DFT results

SrMgAu2Ge2 in P-3m1; r²SCAN; density of states within about 0.2 eV of the Fermi level: 0.347 states/eV per atom; Drude plasma energy (mean over directions): 4.583 eV; Drude plasma energy (in the basal plane): 4.782 eV; Drude plasma energy (along c): 4.156 eV; resistivity times mean free path, ρλ (mean over directions): 16.95 10⁻¹⁶ Ω m²; resistivity times mean free path, ρλ (in the basal plane): 16.09 10⁻¹⁶ Ω m²
Sn2PbSi in I-42d, tetragonal, +2% uniaxial strain along [110]; AM05; density of states within about 0.2 eV of the Fermi level: 0.088 states/eV per atom
BaAuMg2Si in I4mm, on the lattice of BaAuIn2Si; WC; density of states within about 0.2 eV of the Fermi level: 0.412 states/eV per atom
Pt2AgGa2 in P-3m1, trigonal; HISS; density of states within about 0.2 eV of the Fermi level: 0.267 states/eV per atom
Lu4CS3 in I4/mmm, tetragonal, on the lattice of Sc4CS3; HSE; density of states within about 0.2 eV of the Fermi level: 0.199 states/eV per atom
WPd4 in I4/m; GGA-PBEsol; density of states within about 0.2 eV of the Fermi level: 0.744 states/eV per atom; shear modulus (Hill average): 96.27 GPa; Young's modulus (Hill average): 255.4 GPa; elastic constant C11: 347.1 GPa; elastic constant C12: 174.7 GPa; elastic constant C13: 207.7 GPa
ReRhCoSi in F-43m, on the lattice of MnRhCoSi; PBEsol+SOC; density of states within about 0.2 eV of the Fermi level: 1.376 states/eV per atom; largest spin moment on one atom: 0.935 μB; largest orbital moment on one atom, in size: 0.091 μB
CsCl-type ruthenium monoaluminide, +0.5% biaxial strain in the (110) plane; rSCAN; density of states within about 0.2 eV of the Fermi level: 0.772 states/eV per atom; mean Fermi velocity: 5.719 10⁵ m/s